DFT results

When a (10-10) slab of Al5GaN6 (aluminum gallium nitride) (P31m) (4.7 Å thin film) is calculated with SevenNet-l3i5 (machine-learned potential), the surface energy is 2.3 J/m2.
When ThGaSi (thorium gallium silicide) (I-4m2) is calculated with DFT-PBEsol, the density of states within about 0.4 eV of the Fermi level is 0.666 states/eV per atom.
We ran DFT (LDA) on a (11-20) slab of LiAlPI (R3m) (6.3 Å thin film) (remark: doubtful: the cells may differ in a second way, such as a distortion that only some of them made, so their differences needn't come from the stated change) and found that its electron affinity is 3.7 eV.
When a neutral missing Al atom (site 1 of 2) in ScGaAl2O6 (scandium gallium aluminum oxide) (Cm) (30-atom supercell, referenced to the pure elements) is calculated with DFT-PBEsol, the formation energy is 12.6 eV.
We ran optB86b-vdW on a sheet of 2H-WTe2 (thickness of 3 layers) and found that its ionization potential is 4.8 eV.
We ran r²SCAN+rVV10 on GeO2 (P6322) and found that its hole mass (harmonic mean over directions) is 2.540 m_e.
When a (010) slab of FeNiSi2 (iron nickel silicide) (Pmn21) (15.9 Å thin film) is calculated with DFT (LDA) (remark: doubtful), the work function is 4.9 eV.
We ran PET-OMat-S (machine-learned potential) on a (11-20) slab of TiS (titanium sulfide) (P-6m2) (6.4 Å thin film) and found that its surface energy is 1.4 J/m2.
We ran HSE06@PBE on a neutral S-on-Se antisite (next to 3 In) in InGa3Se2S2 (P3m1) (32-atom cell) and found that its theoretical widest gap near the Fermi level is 1.596 eV and its theoretical gap between filled and empty levels is 1.596 eV.
We ran SCAN on a neutral missing Na atom (site 1 of 3) in Na14Mn2O9 (sodium manganese oxide) (P-3) (25-atom host supercell) and found that its net spin moment of the cell is 9 μB and its largest spin moment on one atom is 4.360 μB.
When Te substituting for P in GaAl2PAs2 (Cm) (16.7% Te) is calculated with DFT (LDA), the theoretical widest gap near the Fermi level is 1.328 eV and the theoretical gap between filled and empty levels is 0.000 eV.
When full-Heusler VMn2Al is calculated with DFT-PBE (remark: doubtful), the magnetic moment is 0.5 μB/atom. When it is measured, the saturation moment per atom is 0.455 μB (L2_1).